{"formula": "gaseous Ni(SiH3)(acac)", "case": "acac: acetylacetonate", "xc": "PBE0-D3(BJ)//ωB97X-D3(BJ)", "remark": "the singlet is spin-contaminated, so the true gap may be twice this", "ΔEST (singlet minus triplet) [kJ mol⁻¹]": 38.5}
{"formula": "gaseous Mo(NH2O)(OH)Br2", "xc": "ωB97M-V//ωB97X-D3(BJ)", "remark": "the singlet is spin-contaminated, so the true gap may be twice this", "ΔEST (singlet minus triplet) [kJ mol⁻¹]": 35.4}
{"formula": "gaseous ReHCl4", "xc": "ωB97M-V//ωB97X-D3(BJ)", "remark": "the singlet is spin-contaminated, so the true gap may be twice this; strong spin-orbit coupling is left out", "ΔEST (singlet minus triplet) [kJ mol⁻¹]": 31.5}
{"formula": "gaseous CoCp(CO)(py)", "case": "py: pyridine", "xc": "ωB97M-V//PBE0-D3(BJ)", "remark": "a ground state's spin is unsure", "E(singlet) − E(triplet) [kJ mol⁻¹]": 5.1}